| compound | case | method | remark | bulk-to-segregation-site energy difference for the solute, substitutional in bulk NiSi2 as reference (negative = exothermic segregation) [eV] |
|---|---|---|---|---|
| Cu substituted for Ni at the Σ3 (111)[1-10] STGB in cubic fluorite-type NiSi2 | Ni substitutional site, 2.1 Å off the boundary plane, 1 solute/0.88 nm² | r²SCAN | not checked against measurements | -0.77 |